pristine rutile SnO₂(110), top Sn atom (originally bonded to 5 O) carrying 4 CH3COO (the surface has 4 H on its O atoms), lateral cell area of 1.29 nm² / r2SCAN+rVV10 (remark: a state may be metastable; crowded by its periodic images; sensitive to the slab's thickness) / atoms-in-molecules (AIM) Bader charge of Sn: 2.61 e / total Bader charge of the ligands: -2.65 e / distance the Sn atom is displaced outwards: 3.43 Å / bond length from the Sn atom to its nearest bonded surface atom: 1.96 Å / residual coordination number of the Sn atom to the surface: 1
SnF4(001), top Sn atom (originally bonded to 6 F) carrying 1 NH3, 1.65 nm² cell / r2SCAN+rVV10 / atoms-in-molecules (AIM) Bader charge of Sn: 2.79 e / total Bader charge of the ligands: 0.26 e / distance the Sn atom is displaced outwards: 0.02 Å / bond length from the Sn atom to its nearest bonded surface atom: 2.07 Å / residual coordination number of the Sn atom to the surface: 5
α-trisilicon tetranitride (space group P31c, no. 159), tin-on-silicon substitution (SnSi), Wyckoff 6c, CN = 4 (N), d_avg = 1.74 Å / r2SCAN / tin Bader net charge at a total defect charge of 0: 2.24 e / tin Bader net charge at a total defect charge of -2: 1.23 e
H-covered GaN(0001)-2×2 with N adatoms, neutral Sn atom on Ga's site, 1.05 nm² cell / r2SCAN+rVV10 (remark: the dopant has lost some of that site's bonds; the polar slab has an unscreened field) / Bader charge of the Sn atom (in the third atomic layer): 1.47 e
c-boron monophosphide, tin-on-phosphorus substitution (SnP) / r2SCAN / tin Bader net charge at a total defect charge of 0: 0.77 e / tin Bader net charge at a total defect charge of -1: 0.76 e
In3AlAs4 (space group P-43m), Sn on In's site, an ordered alloy / r2SCAN+rVV10 / tin Bader net charge at a total defect charge of +1: 0.86 e